Simulation summary

With rev-vdW-DF2, we obtain for hexagonal Ge<sub>2</sub>Bi<sub>2</sub>Te<sub>5</sub> (-0.8% (0001) biaxial strain) a mean atomic volume of 31.0 Å3/atom.
Calculations on monoclinic ordered Zn<sub>0.8</sub>Hg<sub>0.2</sub>S<sub>0.8</sub>Te<sub>0.2</sub> in Cm, #8 with Stillinger-Weber (force field) yield a mean atomic volume of 22.4 Å3/atom.